With optPBE-vdW, we obtain for rhombohedral FeKO₆Pb₂ (No. 146) (remark: not the ground state) a density of states N(E) averaged over approximately EF ± 0.2 eV of 0.231 states/eV per atom, a spin polarisation in the vicinity of the Fermi level of 15.20 % and a maximum local spin moment of 2.138 μ_B.
With DFT-r2SCAN, we obtain for Ti2NbMo5 (C2/m) a density of states N(E) averaged over approximately EF ± 0.2 eV of 0.941 states/eV per atom.